{"compound": "Mo(NtBu)2(NMe2)2 adsorbed on hydroxylated monoclinic ZrO2(-111), with 4.5 bridging OH per nm²", "system": "associative (non-dissociative) adsorption at 0.56 nm⁻²", "method": "r²SCAN+rVV10", "remark": "a bond of the surface opens", "shortest bond from adsorbate N to surface Zr [Å]": 2.39, "shortest bond from adsorbate Mo to surface O [Å]": 2.29, "shortest hydrogen bond (O-H···N, from the surface's H to the acceptor) [Å]": 1.72, "largest change in Mo-N bond length on adsorption [Å]": 0.206, "largest change in C-N bond length on adsorption [Å]": 0.028, "largest change in C-H bond length on adsorption [Å]": -0.016}